Simulation summary

SevenNet-0 (machine-learned potential) run on YZnAsO in R-3m, #166 (remark: without LO-TO splitting) finished: top zone-centre optical mode = 398 1/cm
HSE06+D3(BJ) run on USbAsO6 in Cm, #8, two-dimensional (2D) nanosheet, 1 layer thick finished: theoretical bandgap = 3.76 eV